{"compound": "bare amorphous InGaZnO4", "system": "C atom (in C5HF6O2; bonded to 3 F and C; one of 2 alike) of reacted hexafluoroacetylacetone (enol) (split into C5HF6O2 (on In and Zn) and H (on O)), coverage 0.86 per nm²", "method": "r²SCAN+rVV10", "remark": "one small patch, and a learned potential made the glass; other products may be lower", "length of the shortest carbon–fluorine bond [angstrom]": 1.32, "longest C-F bond distance [angstrom]": 1.35, "d_C-C [angstrom]": 1.55, "Δz above the uppermost heavy atom of the adsorbate-free surface [angstrom]": 2.1}